Computed values

When the etch step F2(g) → F (on a further Si) + F (on its neighbour Si and a further Si), with the surface's Si-Si parted (the first reaction of F2 near the Ge-Si back bond of (*Si)2GeF2; once the site has reacted with 1 F2; Ge in place of the reacting Si atom) on Si(100)-(2×1), with one F on each dimer atom (1.18 nm² cell) is calculated with transition-state theory on rev-vdW-DF2//r2SCAN+rVV10 (remark: r2SCAN+rVV10 missed its lab check on barriers; another bond may react more easily; the saddle may be that of another motion), the log10(rate/s⁻¹) per free site, from the gas at 1 Torr and 25 °C is 3.8, the log10(rate/s⁻¹) per free site, from the gas at 1 Torr and 250 °C is 3.7 and the log10(rate/s⁻¹) per free site, from the gas at 1 Torr and 600 °C is 3.8. We ran transition-state theory on ωB97M-V//r2SCAN+rVV10 with a CCSD(T) cluster correction on the reaction GeH4(g) + Cl* → H* + GeH3Cl(g) (exchange with a surface group; the two bonds swap partners) at a surface Si atom on Cl-covered Si(001)-2×1, with one C atom just under the site (2.36 nm² cell) (remark: not checked against measurements) and found that its log10(rate/s⁻¹) per free site from the gas at 1 Torr, 400 °C is -9.5, its log10(rate/s⁻¹) per free site from the gas at 1 Torr, 600 °C is -6.6, its log10(rate/s⁻¹) per free site from the gas at 1 Torr, 800 °C is -4.8 and its log10(rate/s⁻¹) per free site from the gas at 1 Torr, 1000 °C is -3.5. We ran transition-state theory on ωB97M-V//r2SCAN+rVV10 on the reaction O-Ru(EtCp)* + H2O → O-Ru(OH)* + EtCpH (co-reactant's ligand exchange; following O-H* + Ru(EtCp)(dmpd) → O-Ru(EtCp)* + Hdmpd; the grafted Ru is bonded to one O and one OH of the surface; dmpd = 2,4-dimethylpentadienyl) on SiO<sub>2</sub>(101) surface (α-cristobalite) bearing 4.9 OH/nm² as single silanols (A = 1.63 nm² per surface cell) (remark: r2SCAN+rVV10 missed its lab check on barriers; a lower path may exist; a spin crossing wasn't calculated; the products lie above the transition state) and found that its log10(rate/s⁻¹) per free site from the gas at 1 Torr, 100 °C is -7.1, its log10(rate/s⁻¹) per free site from the gas at 1 Torr, 200 °C is -5.4, its log10(rate/s⁻¹) per free site from the gas at 1 Torr, 300 °C is -4.3, its log10(rate/s⁻¹) per free site from the gas at 1 Torr, 400 °C is -3.5, its base-10 logarithm of the rate constant (s⁻¹) at 100 °C, with the adsorbed state as the initial state is -6.5 and its base-10 logarithm of the rate constant (s⁻¹) at 200 °C, with the adsorbed state as the initial state is -2.7. When the reaction SiHCl3(g) → SiHCl2* + Cl* (dissociative adsorption) at neighbouring atoms of two dimers in one row (bare Ge and bare Ge) on otherwise H-passivated Si(001)-2×1 surface (A = 2.36 nm² per surface cell) is calculated with transition-state theory on HSE06-D3(BJ)//r2SCAN+rVV10 (remark: r2SCAN+rVV10 missed its lab check on barriers), the log10(rate/s⁻¹) per free site from the gas at 1 Torr, 400 °C is 2.9, the log10(rate/s⁻¹) per free site from the gas at 1 Torr, 600 °C is 2.6, the log10(rate/s⁻¹) per free site from the gas at 1 Torr, 800 °C is 2.4, the log10(rate/s⁻¹) per free site from the gas at 1 Torr, 1000 °C is 2.4, the base-10 logarithm of the rate constant (s⁻¹) at 400 °C, with the adsorbed state as the initial state is 9.9 and the base-10 logarithm of the rate constant (s⁻¹) at 600 °C, with the adsorbed state as the initial state is 10.3. When the etch step CH3Cl(g) → CH3 (on 1 N) + Cl (on 1 Si), with the surface's N-Si parted (CH3Cl breaking its C-Cl bond) on bare (10-10) surface of β-Si<sub>3</sub>N<sub>4</sub> (simulation cell of 1.32 nm²) is calculated with transition-state theory on RPBE//r2SCAN+rVV10 (remark: not checked against measurements), the log10(r/s⁻¹) for barrier crossing per vacant site from the gas at 1 Torr and 600 °C is 0.5, the log10 of the forward rate constant (s⁻¹) at 25 °C, starting from the adsorbed reactant is 1.3, the log10 of the forward rate constant (s⁻¹) at 250 °C, starting from the adsorbed reactant is 5.9 and the log10 of the forward rate constant (s⁻¹) at 600 °C, starting from the adsorbed reactant is 8.4.